DFT results

Ga₄CuCo₃ in P4/mmm / r²SCAN+rVV10 / largest atomic moment: 0.80 μB / magnetisation: 0.00 T / size of the spin polarisation at Fermi level: 0.00 %